Computed values

Q: What does r2SCAN's bands fitted to HSE06's (with spin-orbit coupling) give for tetragonal Hg4BeIn2Te8 (mercury beryllium indium telluride) (I-4m2, No. 119)?
A: The energy gap E_g of the band structure used, at the HSE06+SOC level is 0.90 eV.

Task: estimate the r2SCAN's bands fitted to HSE06's (with spin-orbit coupling) result for tetragonal KPb intermetallic (I41/acd, No. 142).
Answer: energy gap E_g of the band structure used, at the HSE06+SOC level 0.77 eV

Q: What does r2SCAN's bands fitted to HSE06's (with spin-orbit coupling) give for cubic Mg3HgS4 (magnesium mercury sulfide) (P-43m, No. 215)?
A: The energy gap E_g of the band structure used, at the HSE06+SOC level is 2.98 eV.

Q: What does r2SCAN's bands fitted to HSE06's (with spin-orbit coupling) give for defect chalcopyrite CdGa2S4 (I-4)?
A: The energy gap E_g of the band structure used, at the HSE06+SOC level is 3.24 eV.

Task: estimate the r2SCAN's bands fitted to HSE06's (with spin-orbit coupling) result for tetragonal Al2BiAs (aluminum bismuth arsenide) (I-42d, No. 122).
Answer: energy gap E_g of the band structure used, at the HSE06+SOC level 1.08 eV

Task: estimate the r2SCAN's bands fitted to HSE06's (with spin-orbit coupling) result for monoclinic CuGaSTe (Cc, No. 9).
Answer: energy gap E_g of the band structure used, at the HSE06+SOC level 1.62 eV

Task: estimate the r2SCAN's bands fitted to HSE06's (with spin-orbit coupling) result for orthorhombic ScInTe3 (scandium indium telluride) (Cmc21, No. 36).
Answer: energy gap E_g of the band structure used, at the HSE06+SOC level 0.73 eV

Task: estimate the r2SCAN's bands fitted to HSE06's (with spin-orbit coupling) result for orthorhombic Ag2SnCl6 (silver tin chloride) (Pnnm, No. 58) (temperature: 900, bands: hse06, carriers: holes, doping: 19).
Answer: energy gap E_g of the band structure used, at the HSE06+SOC level 2.83 eV

Q: What does r2SCAN's bands fitted to HSE06's (with spin-orbit coupling) give for chalcopyrite CdP2Sn (I-42d, No. 122)?
A: The energy gap E_g of the band structure used, at the HSE06+SOC level is 1.19 eV.

Task: estimate the r2SCAN's bands fitted to HSE06's (with spin-orbit coupling) result for MgCdSn2As4 (I-4).
Answer: energy gap E_g of the band structure used, at the HSE06+SOC level 0.80 eV

Task: estimate the r2SCAN's bands fitted to HSE06's (with spin-orbit coupling) result for tetragonal Cu2GaAlTe4 (copper gallium aluminum telluride) (I-4, No. 82) (temperature: 900, bands: hse06, carriers: electrons, doping: 19).
Answer: energy gap E_g of the band structure used, at the HSE06+SOC level 1.37 eV

Q: What does r2SCAN's bands fitted to HSE06's (with spin-orbit coupling) give for monoclinic Mg5ZnO6 (magnesium zinc oxide) (C2/m, No. 12)?
A: The energy gap E_g of the band structure used, at the HSE06+SOC level is 5.50 eV.

Q: What does r2SCAN's bands fitted to HSE06's (with spin-orbit coupling) give for tetragonal GeHg2P4Si (I-4, No. 82)?
A: The energy gap E_g of the band structure used, at the HSE06+SOC level is 1.44 eV.

Q: What does r2SCAN's bands fitted to HSE06's (with spin-orbit coupling) give for Rb2SiAs2 (Ibam)?
A: The energy gap E_g of the band structure used, at the HSE06+SOC level is 1.71 eV.

Q: What does r2SCAN's bands fitted to HSE06's (with spin-orbit coupling) give for monoclinic Cu2Se3Si (Cc, No. 9)?
A: The energy gap E_g of the band structure used, at the HSE06+SOC level is 1.47 eV.

Q: What does r2SCAN's bands fitted to HSE06's (with spin-orbit coupling) give for rhombohedral MgHgTe2 (magnesium mercury telluride) (R3m, No. 160)?
A: The energy gap E_g of the band structure used, at the HSE06+SOC level is 0.74 eV.

Task: estimate the r2SCAN's bands fitted to HSE06's (with spin-orbit coupling) result for rhombohedral CCdN2 (R-3m, No. 166).
Answer: energy gap E_g of the band structure used, at the HSE06+SOC level 3.63 eV

Q: What does r2SCAN's bands fitted to HSE06's (with spin-orbit coupling) give for monoclinic SSe2Zn3 (Cc, No. 9)?
A: The energy gap E_g of the band structure used, at the HSE06+SOC level is 2.58 eV.

Q: What does r2SCAN's bands fitted to HSE06's (with spin-orbit coupling) give for chalcopyrite As2GeMg (temperature: 900, bands: hse06, carriers: electrons, doping: 19)?
A: The energy gap E_g of the band structure used, at the HSE06+SOC level is 1.50 eV.

Task: estimate the r2SCAN's bands fitted to HSE06's (with spin-orbit coupling) result for Li2MgGeO4 (Pmn21).
Answer: energy gap E_g of the band structure used, at the HSE06+SOC level 5.84 eV

Task: estimate the r2SCAN's bands fitted to HSE06's (with spin-orbit coupling) result for α-GeS.
Answer: energy gap E_g of the band structure used, at the HSE06+SOC level 1.78 eV

Task: estimate the r2SCAN's bands fitted to HSE06's (with spin-orbit coupling) result for tetragonal CuMg2InS4 (copper magnesium indium sulfide) (I-42m, No. 121).
Answer: energy gap E_g of the band structure used, at the HSE06+SOC level 2.60 eV

Task: estimate the r2SCAN's bands fitted to HSE06's (with spin-orbit coupling) result for half-Heusler GePtTi (F-43m, No. 216).
Answer: energy gap E_g of the band structure used, at the HSE06+SOC level 1.52 eV

Task: estimate the r2SCAN's bands fitted to HSE06's (with spin-orbit coupling) result for NaBeSb (P63/mmc) (temperature: 900, bands: hse06, carriers: electrons, doping: 19).
Answer: energy gap E_g of the band structure used, at the HSE06+SOC level 1.29 eV

Task: estimate the r2SCAN's bands fitted to HSE06's (with spin-orbit coupling) result for tetragonal Cu2BeSnTe4 (copper beryllium tin telluride) (I-4, No. 82).
Answer: energy gap E_g of the band structure used, at the HSE06+SOC level 0.57 eV

Q: What does r2SCAN's bands fitted to HSE06's (with spin-orbit coupling) give for tetragonal Cd5STe4 (I-4, No. 82) (temperature: 600, bands: hse06, carriers: electrons, doping: 19)?
A: The energy gap E_g of the band structure used, at the HSE06+SOC level is 1.28 eV.

Q: What does r2SCAN's bands fitted to HSE06's (with spin-orbit coupling) give for cubic FNa3Te (Pm-3m, No. 221)?
A: The energy gap E_g of the band structure used, at the HSE06+SOC level is 3.24 eV.

Task: estimate the r2SCAN's bands fitted to HSE06's (with spin-orbit coupling) result for rhombohedral Bi2Sb2Se3Te3 (R3m, No. 160).
Answer: energy gap E_g of the band structure used, at the HSE06+SOC level 0.18 eV

Q: What does r2SCAN's bands fitted to HSE06's (with spin-orbit coupling) give for orthorhombic AsMgPSn (I212121, No. 24)?
A: The energy gap E_g of the band structure used, at the HSE06+SOC level is 1.70 eV.

Q: What does r2SCAN's bands fitted to HSE06's (with spin-orbit coupling) give for chalcopyrite ZnGeP2 (I-42d) (temperature: 300, bands: hse06, carriers: holes, doping: 19)?
A: The energy gap E_g of the band structure used, at the HSE06+SOC level is 1.92 eV.

Q: What does r2SCAN's bands fitted to HSE06's (with spin-orbit coupling) give for trigonal Ca9Sn3O2 (calcium tin oxide) (P-3m1, No. 164)?
A: The energy gap E_g of the band structure used, at the HSE06+SOC level is 0.52 eV.

Q: What does r2SCAN's bands fitted to HSE06's (with spin-orbit coupling) give for monoclinic NaSb (sodium antimonide) (P21/c, No. 14)?
A: The energy gap E_g of the band structure used, at the HSE06+SOC level is 0.89 eV.